Computed values

We ran LDA on CaP6 (Pm-3m) and found that its volume is 25.6 Å³/atom.
When CsMn2P2 (I4/mmm, No. 139) is calculated with BLYP (remark: doubtful: it includes the strain energy of another functional's geometry), the formation energy is -0.52 eV/atom.
We ran r²SCAN on Pb3GeSe4 (P4/mmm, No. 123) and found that its hole mass (harmonic mean over directions) is 0.119 m_e.
We ran GGA-PBEsol on LaYSc2O6 (P-3m1) (+1.8% shear strain between [11-20] and [0001]) and found that its energy relative to the unstrained cell is 1.164 meV/atom and its shear stress is 1.476 GPa.
When Ta2O5 (Cmmm) (+2.4% biaxial strain in the (010) plane) is calculated with GGA-PBEsol, the hole mass (harmonic mean over directions) is 2.381 m_e, the energy relative to the unstrained cell is 24.18 meV/atom and the mean in-plane stress, positive in tension is 11.51 GPa.
We ran SCAN on SnGe (P-3m1) and found that its density of states within about 0.2 eV of the Fermi level is 0.034 states/eV per atom.
When Li2AuAl3O6 (C2/m) is calculated with PW91, the volume is 10.6 Å³/atom.
We ran r²SCAN on In8P3As5 (Amm2, No. 38) and found that its electron effective mass is 0.03 m_e.